Calculated properties

Compound  Space group  Functional  Remark  Formation energy [eV/atom]
Cu3Te2Se  P-6m2  GGA-PBEsol  -  0.01
Pt2Ir2SiGe3  Pm, no. 6  DFT-LDA  doubtful: it includes the strain energy of another functional's geometry  -0.53
CuAu-ordered GaInP2  P-4m2, no. 115  MACE-MPA-0 (machine-learned potential)  -  -0.31
PtNiSTe  R3m  DFT-LDA  doubtful: it includes the strain energy of another functional's geometry  -0.19
LiCa2BiO4  P4/mmm, no. 123  GGA-PBE  -  -1.72
Sn3GeO8  Pmm2, no. 25  BLYP+D3  doubtful: it includes the strain energy of another functional's geometry  -1.52
MoReS3Se  P3m1, no. 156  MACE-MPA-0 (machine-learned potential)  doubtful: it includes the strain energy of another functional's geometry  -0.51
DyCoSi  Pnma, no. 62  GGA-PBE  -  -0.73
AgAuSn2  P-3m1  GGA-PBEsol  doubtful: it includes the strain energy of another functional's geometry  -0.12
HfAlC2  P4/mmm, no. 123  GGA-PBE  -  -0.10
YSc5N6  P2/m  DFT-LDA  doubtful: it includes the strain energy of another functional's geometry  -2.24
In3Sb3Se4Te5  Cm, no. 8  PBE+D3(BJ)  -  -0.26
K2NbBiO6  Fm-3m  GGA-PBE  doubtful: it includes the strain energy of another functional's geometry  -1.80
In6As5N  P31m, no. 157  rSCAN  doubtful: it includes the strain energy of another functional's geometry  -0.28
SnSi3C2Ge2  Cm  GGA-PBEsol  -  0.28
Sr2HfTaO6  I4/m, no. 87  GGA-PBEsol  -  -3.17
WMo3S6Se2  Cm, no. 8  PET-OMat-S+D3(BJ) (machine-learned potential)  -  -0.91
InBPSb  Pmm2, no. 25  PBE+D3(BJ)  doubtful: it includes the strain energy of another functional's geometry  0.19
Rh2AuAg  P2/m, no. 10  AM05  doubtful: it includes the strain energy of another functional's geometry  0.22
Ti2NbN3  P-3m1, no. 164  GGA-PBEsol  doubtful: it includes the strain energy of another functional's geometry  -1.67
Ta2VC3  C2/c  PET-OMat-S (machine-learned potential)  -  -0.56
Al2Sc3N5  C2/m, no. 12  r²SCAN  doubtful: it includes the strain energy of another functional's geometry  -1.80
Pb7S4Se3  R-3m  SevenNet-0 (machine-learned potential)  -  -0.55
TaW5N6  Cm  r²SCAN  doubtful: it includes the strain energy of another functional's geometry  -0.35
KLiVF6  F-43m, no. 216  GGA-PBE  -  -2.91
SnPb3Se3Te  P4mm, no. 99  PET-OMat-S (machine-learned potential)  doubtful: it includes the strain energy of another functional's geometry  -0.49
CdHgZn3Te5  Cm  PBEsol+D3(BJ)  doubtful: it includes the strain energy of another functional's geometry  -0.25
Ag2HgI4  I-4  GGA-PBEsol  -  -0.43
Zn7S4Se3  R3m  PET-OMat-S (machine-learned potential)  -  -0.76
Mg2HgZnO4  Amm2, no. 38  DFT-LDA  doubtful: it includes the strain energy of another functional's geometry  -1.89
Hg3S2Se  P3m1, no. 156  GGA-PBE  -  -0.17
Ga7InP8  P3m1, no. 156  RPBE  -  -0.37